DFT results

Crystal, Space group, Case, Functional, Remark, Result
ZrHfN2, Pmmn, -, PBEsol, -, elastic Debye temperature 579.9 K
Ti5Si, Cmmm, -, GAM, -, volume 16 Å³/atom
PdSnF6, R-3m, -, PET-MAD-S 1.6 (machine-learned potential), -, energy of formation -1.8 eV/atom
TiPtGe, P-62m, -, PBEsol, -, volume 15 Å³/atom
AlBN2, Pmc21, -1.2% biaxial strain parallel to (100), r2SCAN, -, lowest optical phonon at the zone centre (negative if imaginary) 265.8 cm⁻¹; mean lattice thermal conductivity at 300 K 59.29 W/(m K); mean lattice thermal conductivity at 300 K with a single isotope of each element 60.23 W/(m K)
Sr2In2O2Te3, C2/m, on the lattice of Sr2Bi2O2Te3, PBEsol, doubtful, mean electronic relative permittivity 10.25; long-wavelength refractive index (mean over directions) 3.202
SrZn2GaSi, I4mm, -, HSE12s, -, elastic constant C33 136.0 GPa; elastic constant C44 61.34 GPa; Poisson's ratio (Hill average) 0.167; longitudinal speed of sound in a polycrystal 4.994 km/s; transverse speed of sound in a polycrystal 3.158 km/s; elastic Debye temperature 380.8 K
YAlN2, P3m1, under uniaxial strain of -3% in the [1-100] direction, HSE06, -, theoretical smallest direct gap 3.670 eV